Computed values

TiNi6Ga (No. 123) / r2SCAN / lattice parameter a: 3.568 angstrom / length of lattice vector c: 7.035 angstrom / density: 8.707 g/cc / ⟨d_NN⟩: 2.500 angstrom / minimum first-shell coordination distance d_min of Ti: 2.516 angstrom / maximum distance from Ti to its first-shell neighbors: 2.523 angstrom
CdZn2O3 (No. 156) / BEEF-vdW / V/N: 14 A^3/atom
SnPb3 (No. 59) / r2SCAN / average DOS within approximately ±0.2 eV of the Fermi level: 0.215 states/eV per atom
Ge2Ga2S5 (P-3m1), -3.6% biaxial strain in the (0001) plane / N12-SX / calculated band-gap energy: 0.0 eV
CdPbTe2 (No. 123) / SG4 / ΔH_f: -0.3 eV atom⁻¹
RuMnPt3Ni (P4mm), at 2 GPa / r2SCAN (remark: doubtful) / V/N: 14 A^3/atom
Ba2SnTe3 (No. 164) / rSCAN / calculated lowest direct band-gap energy E_dir: 1.649 eV
PbAg2S2 (I41/amd) / r2SCAN / calculated lowest direct band-gap energy E_dir: 1.451 eV
AgGaSe2O8 (No. 12) / r2SCAN / V/N: 13 A^3/atom
HgGa2S2Se2 (No. 1) / r2SCAN / effective mass of electrons: 0.17 m_e
Ag3Cu7 (No. 12) / EAM (force field) / polycrystalline shear modulus in the Voigt-Reuss-Hill approximation: 17.96 GPa / Young's modulus E in the Hill approximation: 51.08 GPa / Poisson's ratio from the Hill-averaged bulk and shear moduli: 0.422 / polycrystalline P-wave velocity: 3.807 km s⁻¹ / transverse elastic wave velocity in the polycrystal: 1.396 km s⁻¹ / θ_D from the mean sound velocity: 196.5 K
Mo5Cr (No. 12), uniaxially strained by +0.5% along [010] / r2SCAN / lattice parameter a: 9.810 angstrom / cell parameter along the b axis: 3.127 angstrom / length of lattice vector c: 6.207 angstrom / density: 9.774 g/cc / ⟨d_NN⟩: 2.671 angstrom / minimum first-shell coordination distance d_min of Cr: 2.662 angstrom
Pb3S2Te (No. 164), P3m1 configuration, 33% heteroatomic pairs / MACE-MPA-0 (machine-learned potential) / ΔH_f: -0.5 eV atom⁻¹
In2O3 (Cmc21) / HSE06 / effective mass of electrons: 0.31 m_e [observed: In2O3 (Ia-3): electron mass = 0.3 m_e (crystalline)]
CrAu5 (Cmmm), -3.6% uniaxial strain along [010] / PBEsol / maximum distance from Au to its first-shell neighbors: 2.922 angstrom / mean transverse normal strain: 1.720 %
Fe2Pt (No. 164), under an applied pressure of 10 GPa / HSE06 / magnetic moment per atom: 2.3 μB/atom
ordered Mg0.5Cd0.5Ag (No. 123) / LDA (remark: doubtful) / ⟨v_F⟩: 12.81 10⁵ m/s
NbMo3Se6Te2 (No. 156), under an applied pressure of 6 GPa / r²SCAN+D3(BJ) / lattice parameter a: 3.325 angstrom / length of lattice vector c: 25.02 angstrom / density: 7.693 g/cc / ⟨d_NN⟩: 2.553 angstrom / minimum first-shell coordination distance d_min of Nb: 2.540 angstrom / maximum distance from Nb to its first-shell neighbors: 2.744 angstrom
CoNi2Pt3Al6 (Pm), on the lattice of CoNi2Cu3Al6 / HSE06 / magnetic moment per atom: 0.2 μB/atom
LaAg7O12 (No. 204) / MACE-MPA-0 (machine-learned potential) / polycrystalline shear modulus in the Voigt-Reuss-Hill approximation: 34.03 GPa / Young's modulus E in the Hill approximation: 93.70 GPa / elastic stiffness coefficient c11: 168.2 GPa / elastic stiffness coefficient c12: 106.0 GPa / elastic stiffness coefficient c44: 36.12 GPa / Poisson's ratio from the Hill-averaged bulk and shear moduli: 0.377
Ti3ZrC3 (No. 63), at the lattice parameters of Ti3VC3 / r2SCAN / θ_D from the mean sound velocity: 788.8 K
ordered AlSb0.8As0.2 (No. 166) / HSE06 / V/N: 22 A^3/atom
As4SeS2 (No. 166) / r²SCAN+rVV10 / calculated band-gap energy: 0.0 eV
Tl2Ti2O7 (No. 12) / SCAN+rVV10 / orientationally averaged effective hole mass (harmonic average): 1.387 m_e
NaInO2 (No. 166), uniaxially strained by -0.8% along [1-100] / PBEsol+D3 / V/N: 12 A^3/atom
Sr4RhAg3 (No. 166) / r2SCAN / V/N: 28 A^3/atom
NiPdPt6Ge4 (No. 6) / rev-vdW-DF2 / average DOS within approximately ±0.4 eV of the Fermi level: 0.304 states/eV per atom
Hg2Be3Se3Te2 (No. 8), uniaxially strained by -2% along [010] / PBEsol / effective mass of electrons: 0.11 m_e
Al2WO6 (No. 162) / r2SCAN / V/N: 9 A^3/atom
C7H10O5 (No. 1), under an applied pressure of 2 GPa / revPBE0 / calculated lowest direct band-gap energy E_dir: 7.458 eV
CsKInBi (R3m), at 1.5 GPa / LAK / V/N: 42 A^3/atom
Zr6CuAuAl4 (No. 139) / HSEsol / calculated band-gap energy: 0.0 eV